First-principles data

At the HSE06+D3 level, a sheet of magnesium vanadium iodide MgVI4 in P2/m (1 layer) shows a mean nearest-neighbour (NN) spacing of 2.871 Å, a thickness d from the bottommost to the topmost atom of 3.297 Å, a unit-cell edge length a of 4.128 Å and a b of 7.129 Å.
At the HSE03 level, the (100) surface of yttrium scandium antimonide YScSb in P4/nmm (10.7 Å film) (remark: doubtful: it includes the strain energy of another functional's geometry) shows an E_surf of 1.20 J/m².
At the MACE-MPA-0+D3(BJ) (machine-learned potential) level, the neutral V_N defect in barium cerium nitride BaCeN2 in P63/mmc (32-atom cell, from the pure elements) shows a defect formation enthalpy ΔHf of 2.16 eV.
According to HISS, intermetallic Ta2Pt9Al in P4/mmm has a DOS near EF (about ±0.4 eV) of 0.441 states/eV per atom.